Calculated properties

According to transition-state theory on rev-vdW-DF2//r2SCAN+rVV10, HfCl4 adsorbed on a full inhibitor layer of phenol (bound by phenol → C6H5O* + H*; 1.7 per nm²), less one molecule per cell, on amorphous Si3N4 with surface densities of 4.3 NH2 and 4.3 NH per nm² (in-plane cell area 1.16 nm², pressure of the gas 10 Pa) (remark: not checked against measurements; one patch of a glass that a learned potential made; the slab has a lower form; with estimated vibrations) has a log10(equilibrium coverage) of the molecularly adsorbed species at 250 °C, as a fraction of sites and with reactions neglected of 0.0.

At the transition-state theory on optB88-vdW//r2SCAN+rVV10 level, ZrCl4 adsorbed on a full inhibitor layer of butanethiol (bound by BuSH + OH* → C4H9S* + H2O; 3.3 per nm²), less one molecule per cell, on amorphous HfO2 with 6.7 OH/nm² (in-plane cell area 1.19 nm², pressure of the gas 10 Pa) (remark: not checked against measurements; one patch of a glass that a learned potential made; with estimated vibrations) shows a log10(equilibrium coverage) of the molecularly adsorbed species at 250 °C, as a fraction of sites and with reactions neglected of 0.0.

According to transition-state theory on rev-vdW-DF2//r2SCAN+rVV10, MoCl5 adsorbed on a full inhibitor layer of (dimethylamino)dimethyl(3,3,3-trifluoropropyl)silane (bound by SiMe2(C2H4CF3)(NMe2) + H* → SiC5H10F3* + C2H7N; 2.1 per nm²) on amorphous SiO2 with 4.1 OH per nm² (1.45 nm² cell, gas at 10 Pa) (remark: not checked against measurements; one patch of a glass that a learned potential made; the slab has a lower form; with estimated vibrations) has a log10(equilibrium coverage) of the molecularly adsorbed species at 400 °C, as a fraction of sites and with reactions neglected of -9.8.

According to transition-state theory on rev-vdW-DF2//r2SCAN+rVV10, MoCl5 adsorbed on a full inhibitor layer of benzenethiol (bound by PhSH → C6H5S* + ½ H2; 2.0 per nm²) on bare W(110) (1.48 nm² cell, gas at 10 Pa) (remark: not checked against measurements; the inhibitors move aside, over an unknown barrier; with estimated vibrations) has a log10(equilibrium coverage) of the molecularly adsorbed species at 400 °C, as a fraction of sites and with reactions neglected of 0.0.

According to transition-state theory on r2SCAN+rVV10, tricarbonyl(trimethylenemethane)ruthenium adsorbed on a full inhibitor layer of (dimethylamino)trimethylsilane (bound by SiMe3(NMe2) → SiC5H14N* + ½ H2; 2.0 per nm²), less one molecule per cell, on bare Cu(100) (1.01 nm² cell, gas at 10 Pa) (remark: not checked against measurements; with estimated vibrations) has a log10(equilibrium coverage) of the molecularly adsorbed species at 250 °C, as a fraction of sites and with reactions neglected of 0.0.

At the transition-state theory on optB88-vdW//r2SCAN+rVV10 level, tetrakis(dimethylamido)hafnium adsorbed on a full inhibitor layer of octylphosphonic acid (bound by OctPO3H2 → PC8H18O3* + ½ H2; 5.7 per nm²) on clean (0001) facet of Ru (in-plane cell area 1.57 nm², pressure of the gas 10 Pa) (remark: not checked against measurements; with estimated vibrations) shows a log10(equilibrium coverage) of the molecularly adsorbed species at 250 °C, as a fraction of sites and with reactions neglected of -8.4.

According to transition-state theory on rev-vdW-DF2//r2SCAN+rVV10, tetrakis(dimethylamido)zirconium adsorbed on amorphous RuO2 film on Ru(0001) bearing 3.8 OH/nm² (model of the native oxide on Ru) (in-plane cell area 1.57 nm², pressure of the gas 10 Pa) (remark: not checked against measurements; includes a change of the surface's moments; includes a rearrangement of the surface; its electronic state is in doubt; one patch of a glass that a learned potential made) has a log10(equilibrium coverage) of the molecularly adsorbed species at 250 °C, as a fraction of sites and with reactions neglected of 0.0.

According to transition-state theory on optB88-vdW//r2SCAN+rVV10, H2 adsorbed on a full inhibitor layer of 2,2,6,6-tetramethyl-3,5-heptanedione (enol) (bound by Hthd → C11H19O2* + ½ H2; 1.3 per nm²) on clean (110) facet of Mo (in-plane cell area 1.54 nm², pressure of the gas 10 Pa) (remark: r2SCAN+rVV10 missed its lab check on layers' densities and losses; a bond of the adsorbed molecule is much longer than in the gas) has a log10(equilibrium coverage) of the molecularly adsorbed species at 250 °C, as a fraction of sites and with reactions neglected of -6.7.

According to transition-state theory on rev-vdW-DF2//r2SCAN+rVV10, tricarbonyl(trimethylenemethane)ruthenium adsorbed on a full inhibitor layer of aniline (bound by aniline → C6H6N* + ½ H2; 3.0 per nm²), less one molecule per cell, on clean (111) facet of Rh (in-plane cell area 0.99 nm², pressure of the gas 10 Pa) (remark: not checked against measurements; its electronic state is in doubt; r2SCAN+rVV10's magnetism here may be an artefact; with estimated vibrations) has a log10(equilibrium coverage) of the molecularly adsorbed species at 250 °C, as a fraction of sites and with reactions neglected of -8.3.

According to transition-state theory on HSE06-D3(BJ)//r2SCAN+rVV10, tricarbonyl(trimethylenemethane)ruthenium adsorbed on GaN(0001) with 75% of the surface Ga atoms bearing OH and 25% bearing H2O (in-plane cell area 1.05 nm², pressure of the gas 10 Pa) (remark: not checked against measurements; the polar slab has an unscreened field; the slab has a lower form) has a log10(equilibrium coverage) of the molecularly adsorbed species at 250 °C, as a fraction of sites and with reactions neglected of -8.8.

At the transition-state theory on rev-vdW-DF2//r2SCAN+rVV10 level, trihydrido(trimethylamine)aluminium adsorbed on a full inhibitor layer of butanethiol (bound by BuSH → C4H9S* + ½ H2; 5.6 per nm²), less one molecule per cell, on clean TiN(100) (in-plane cell area 1.78 nm², pressure of the gas 10 Pa) (remark: not checked against measurements; its electronic state is in doubt; the adsorbed precursor has a lower state, perhaps behind a barrier; the reference layer relaxed to a lower form; with estimated vibrations) shows a log10(equilibrium coverage) of the molecularly adsorbed species at 250 °C, as a fraction of sites and with reactions neglected of -9.7.

According to transition-state theory on ωB97M-V//r2SCAN+rVV10, HfCl4 adsorbed on a full inhibitor layer of acetic acid (bound by AcOH + OH* → C2H3O2* + H2O; 4.5 per nm²) on hydroxylated ZrO2(-111) in the monoclinic phase, with 4.5 bridging OH/nm² (in-plane cell area 1.33 nm², pressure of the gas 10 Pa) (remark: not checked against measurements; the adsorbed precursor has a lower state, perhaps behind a barrier; with estimated vibrations) has a log10(equilibrium coverage) of the molecularly adsorbed species at 250 °C, as a fraction of sites and with reactions neglected of 0.0.

According to transition-state theory on optB88-vdW//r2SCAN+rVV10, tricarbonyl(trimethylenemethane)ruthenium adsorbed on a full inhibitor layer of (dimethylamino)trimethylsilane (bound by SiMe3(NMe2) + H* → SiC3H9* + C2H7N; 3.3 per nm²) on Si-OH/Ge-H-terminated Si0.5Ge0.5(100), every dimer having OH on its Si and H on its Ge, on alternate sides of the row (in-plane cell area 1.22 nm², pressure of the gas 10 Pa) (remark: not checked against measurements; one random arrangement of the alloy; with estimated vibrations) has a log10(equilibrium coverage) of the molecularly adsorbed species at 250 °C, as a fraction of sites and with reactions neglected of -8.5.